| compound | space group | system | observed | theory | remark | result |
|---|---|---|---|---|---|---|
| intermetallic Ni2MnFe | Pmm2 | - | - | HSE06 | doubtful: it includes the strain energy of another functional's geometry | E − E(Pmmm ordering) 46.97 meV per atom |
| Mo2WS2Te4 | P3m1 | - | - | r²SCAN+D3(BJ) | - | mean atomic volume 23 Å3/atom |
| SrB2PbO6 | R-3 | - | - | r²SCAN+D3(BJ) | - | average electron effective mass 0.84 m_0 |
| N (nitrogen) | Immm | at 4.5 GPa | N2 (solid) at ambient pressure: refractive index 1.22 (4 K) | rev-vdW-DF2 | - | lowest photon energy hν with α ≥ 10 μm⁻¹ 6.872 eV; optical reflectance for 589 nm light 5.714 %; n at 589 nm 1.628; Im(ñ) at 589 nm 0.000; n at 193 nm 2.007; Im(ñ) at 193 nm 0.000 |
| Na2TaVS4 (sodium tantalum vanadium sulfide) | P-6m2 | - | - | AM05 | - | computed E_gap 0.3 eV |
| Cd2STe | Amm2 | - | - | r²SCAN+rVV10 | - | mean atomic volume 26 Å3/atom |
| intermetallic Fe4Ni2ZnGa | P-4m2 | - | - | PBEsol+DMFT | - | maximum long-time d-shell magnetic moment in the paramagnetic phase 2.307 μ_B; instantaneous d-shell moment (maximum over sites) 2.587 μ_B |
| LuBaTe2H | P4/mmm | - | - | HSE06 | doubtful: the differences between the cells may be largely numerical noise or rounding | B_0 45 GPa |
| Pb2Sc2O5 (lead scandium oxide) | C2/m | - | - | MACE-MPA-0 (machine-learned potential) | - | heat of formation -2.5 eV/atom |
| intermetallic TaPd2Au | I4/mmm | - | - | PET-OMat-S (machine-learned potential) | - | isotropic shear modulus μ (Hill approximation) 67.65 GPa; Hill-averaged Young's modulus 182.2 GPa; elastic stiffness constant C11 256.7 GPa; elastic stiffness constant C12 195.4 GPa; elastic stiffness constant C13 147.7 GPa; elastic stiffness constant C33 288.3 GPa |
| YBO2Se | Cmc2_1 | +2.4% uniaxial strain along [010] | - | PBEsol | - | total energy per atom referenced to zero strain 1.896 meV per atom; uniaxial tensile stress (negative in compression) 1.450 GPa |
| intermetallic Mn3Pb | P4mm | - | - | r2SCAN | - | mean atomic volume 18 Å3/atom |